| Crystal | Symmetry | System | Method | Remark | Result |
|---|---|---|---|---|---|
| Pb2ZrTiO6 | P4/mmm | at 12 GPa | DFT-PBE | - | hole mass (harmonic mean over directions) 0.429 m_e |
| Sn3N4 (tin(IV) nitride) | P31c, trigonal | - | DFT-PBE | doubtful | hole mass (harmonic mean over directions) 1.534 m_e |
| Li2GeTeO6 | R3, rhombohedral | -1% (11-20) biaxial strain | GLLB-SC | doubtful | hole mass (harmonic mean over directions) 2.278 m_e |
| TaNb2BiO10 | Amm2, orthorhombic | at the lattice parameters of TaNb2VO10 | DFT-r2SCAN | doubtful | hole mass (harmonic mean over directions) 1.695 m_e |
| GeWO5 | I4mm | at 8 GPa | DFT-PBE | doubtful | hole mass (harmonic mean over directions) 1.433 m_e |
| ordered In0.5Ga0.5AlSe3 | R3, rhombohedral | shear strain of +2.25% between the [0001] and [1-100] directions | DFT-PBEsol | doubtful: the gap is so narrow that the bands may be inverted | hole mass (harmonic mean over directions) 0.485 m_e |
| Hf3ZrO8 | P1 | +0.75% biaxial strain in the (001) plane | DFT-PBE | - | hole mass (harmonic mean over directions) 1.839 m_e; energy relative to the unstrained cell 1.590 meV/atom; mean in-plane stress, positive in tension 3.265 GPa |
| TiSiC2 | P63mc, hexagonal | - | DFT-PBE | doubtful | hole mass (harmonic mean over directions) 1.586 m_e |
| BaSr2Hf3O9 | P4/mmm | - | DFT-r2SCAN | doubtful | hole mass (harmonic mean over directions) 1.468 m_e |
| Zn2NBr | P3m1, trigonal | - | r2SCAN+D4 | doubtful | hole mass (harmonic mean over directions) 0.237 m_e |
| ordered Mg0.5Zn0.5Cl2 | P-4m2, tetragonal | -1% uniaxial strain parallel to [110] | rev-vdW-DF2 | doubtful | hole mass (harmonic mean over directions) 1.696 m_e |
| SnWO5 | Amm2 | - | DFT-r2SCAN | doubtful: the gap is so narrow that the bands may be inverted | hole mass (harmonic mean over directions) 2.242 m_e |